1. tetragonal SnSiC$_2$ (space group P$\bar{4}$m2): rSCAN mean atomic volume 13 Å3/atom
2. Ga2YBN4 (space group #156): LDA calculated min. direct gap 1.595 eV
3. akimotoite (MgSiO3) (space group R-3): LDA calculated min. direct gap 6.460 eV; vs expt.: MgSiO3 (enstatite, Pbca): band gap 8.8 eV (300 K, normal-incidence specular reflectance)
4. monoclinic Pb$_2$WO$_5$ (space group C2/m): SevenNet-l3i5 (machine-learned potential) mean atomic volume 19 Å3/atom
5. Zn4Te3S (space group Cm): GGA-PBEsol unit cell dimension a 15.45 angstrom, cell parameter along the b axis 4.167 angstrom, c-axis length 7.194 angstrom, D$_{calc}$ 5.476 g cm⁻³, ⟨d$_{NN}$⟩ 2.479 angstrom, cell angle beta (conventional cell) 117.7 °
6. tetragonal Si$_2$CGe (space group P$\bar{4}$m2), (001) plane strained biaxially by +2%: PBE+D3(BJ) calculated band-gap energy 0.0 eV
7. trigonal Ga$_4$SeS$_3$ (space group P3m1): PBE+D3(BJ) frequency of the lowest Γ-point optical mode (negative values denote imaginary frequencies) 21.38 cm^-1
8. Cu3Au-type MnPt$_3$, spins antiparallel between neighbouring (111) planes: optB88-vdW net magnetic moment μ 0.0 μB per atom; vs expt.: MnPt3 (Cu3Au type, Pm-3m): saturation moment per atom 1.01 μB (0 K, ordered state)
9. NbZr2O6 (space group P-3m1): rSCAN mean atomic volume 11 Å3/atom
10. tetragonal VWN (space group P4/nmm): WC mean atomic volume 11 Å3/atom
11. orthorhombic IrCo$_2$NiAl$_4$ (space group Pmmm), (001) plane strained biaxially by -2.25%: r²SCAN (remark: doubtful) mean atomic volume 12 Å3/atom
12. Na4Cr4PAs3 (space group Pmm2): PET-OMat-S (machine-learned potential) Hill shear modulus 28.11 GPa, aggregate Young's modulus Y (VRH) 69.01 GPa
13. orthorhombic In$_3$AsSb$_2$ (space group Imm2): r²SCAN (remark: doubtful: it includes the strain energy of another functional's geometry) E$_{form}$ -0.3 eV atom⁻¹
14. orthorhombic Fe$_2$GaO$_4$ (space group Imma), (100) plane strained biaxially by +0.5%: GGA-PBEsol (remark: doubtful) average DOS within approximately ±0.4 eV of the Fermi level 0.515 states/eV per atom, degree of spin polarisation around E$_F$ 9.72 %
15. orthorhombic CdAl$_{11}$ (space group Amm2): r²SCAN calculated band-gap energy 0.0 eV
16. monoclinic Ga$_3$AlN$_4$ (space group Cm), Cm-ordered, unlike-pair fraction 42%: revPBE+D3(BJ) (remark: doubtful: it includes the strain energy of another functional's geometry) E$_{form}$ -0.7 eV atom⁻¹